First-principles data

wurtzite GaN, nearest-neighbor S_N–V_Ga pair, charge 0, spin 1, about C1 symmetry, nucleus: Ga with 4 N at 1.92 to 1.95 Å, 1.93 Å from the atom with the most spin by r²SCAN on HSE06 geometries (remark: the isotropic part lacks core polarization; in a test radical the isotropic part was over 25% off the all-electron value) => ⁶⁹Ga isotropic hyperfine coupling -52.6 MHz, dipolar hyperfine coupling T(⁶⁹Ga) (A∥ = A_iso + 2T) 0.56 MHz